DFT results

formula  system  functional  remark  result
isolated slab with 8 metal-atom layers built from bulk ferroelectric Pca21 Hf0.5Zr0.5O2 in the (011) orientation  polar axis c, Hf and Zr in alternate planes, at -1.5% biaxial strain, with 1 × (OH⁻ added on the positive face and H⁺ added on the negative face) per 36 Å² cell  r2SCAN+rVV10  not checked against measurements; sensitive to the arrangement of H; the k-mesh can miss a band edge  electron affinity E_vac − EC (bulk EC, surface with positive bound polarization charge) 2.65 eV; electron affinity from the bulk CBM at the negative polar surface 1.72 eV
unsupported 6-cation-layer slab model of the brookite TiO2 (001) surface  Miller indices referred to a 9.2 × 5.4 × 5.1 Å cell, 7 H2O adsorbed per 50 Å² surface cell on each side  one-shot HSE06 on r2SCAN+rVV10 orbitals and geometries  not checked against measurements; some molecules are loosely bound and turn easily; sensitive to the arrangement of H; one-shot gaps come out too wide in this compound; the k-mesh can miss a band edge  electron affinity E_vac − EC (bulk EC, avg. of both faces) 3.30 eV